Simulation summary

## a-GaZnO (Ga:Zn = 1:2), Zn atom (bonded to 4 O; 3.67 Å from the defect) at interstitial H (charge +1; as a hydroxyl; nearest metals Zn at 2.5 Å, Zn at 2.5 Å, Zn at 2.5 Å, Zn at 2.9 Å and Ga at 2.9 Å)
HSE06 on r2SCAN geometries results
remark: such values missed their lab check; a learned potential made the glass
C_Q(⁶⁷Zn): -24.8 MHz

## acid hydrolysis of the Ge–O bond in the GeO2 cluster model GeCl3-OGeH3 by aqueous H3O⁺, 3 extra explicit H2O, [etchant] = 1 M, associative pathway
r2SCAN-D4/SMD//B3LYP-D4 results
remark: this method missed its lab check; the change with temperature is unreliable
log10 of the Eyring rate constant per bond (s⁻¹) at 80 °C and 1 M etchant: 1.7
log10 of the Eyring rate constant per bond (s⁻¹) at 160 °C and 1 M etchant: 1.9

## reaction 1.321 NbSi2(s) + NbF5(g) → 0.4643 Nb5Si3(s) + 5/4 SiF4(g)
rev-vdW-DF2 results
remark: this method missed its lab check, putting depositions too far uphill
E_elec(products) − E_elec(reactants): -1.81 eV
Gibbs free energy change at 200 °C for gaseous reactants and products each at 1 bar: -1.79 eV
Gibbs free energy change at 300 °C for gaseous reactants and products each at 1 bar: -1.79 eV
Gibbs free energy change at 400 °C for gaseous reactants and products each at 1 bar: -1.80 eV

## gas-phase allyl/hydride exchange Ni(C3H5)Cp + SiH2Cl2 → Ni(H)Cp + SiHCl2CH2CHCH2
PW6B95-D3(BJ)//ωB97X-D3(BJ) results
remark: not checked against measurements; the saddle lies below the separated products
enthalpy barrier at 298 K with respect to the free reactants on the triplet potential energy surface: 65.4 kJ mol⁻¹

## C_Ru defect 4.2 Å beneath the Al/Ru-terminated (110) surface of RuAl, relaxed C position: off-site
BEEF-vdW on rescaled rev-vdW-DF2 geometries results
remark: the same calculation in rev-vdW-DF2 missed its lab check on pure metals
substitution energy of C for Ru (C referenced to gas-phase CH4 minus 2 H2, Ru to solid Ru): 4.26 eV

## RhSi (No. 62), (102) face, outer planes as cut: Si/Rh/Si/Rh at depths of 0.0/0.1/0.4/0.9 Å, axes: 5.6 × 3.1 × 6.4 Å
r2SCAN+rVV10//rev-vdW-DF2 results
remark: not checked against measurements
surface energy: 3.0 J/m^2

## (10-14) NiCl2, reaction Ni(CH3)2* → Ni vacancy + Ni(CH3)2(g) at a top Ni atom (originally bonded to 5 Cl), in-plane supercell area: 1.44 nm2
RPBE//r2SCAN+rVV10 results
remark: not checked against measurements; another spin state is close in energy; includes a rearrangement of the surface; its electronic state is in doubt
desorption energy of the volatile etch product: 1.14 eV

## SiH2(NEt2)2 adsorbed on bare α-quartz SiO2(0001), closed by siloxane bridges, molecularly adsorbed at 0.70 per nm²
r2SCAN+rVV10 results
closest nonbonded contact between adsorbate H and surface Si: 2.96 Å